Simulation summary

compound	system	theory	remark	stable charge with the Fermi level at the VBM of amorphous InGaZnO4 [e]	stable charge with the Fermi level at the CBM of amorphous InGaZnO4 [e]
an O vacancy with 2 N in place of 2 O beside it near the interface of amorphous SiO2 on amorphous InGaZnO4	0.3 Å into the amorphous SiO2 from interface 1	TASK	one site in one model; shallow levels aren't counted; involves a charge at which two N have bonded as N2 or its anion; the defect moves or rebonds away from this site; includes a wider rearrangement of the stack	6	0.00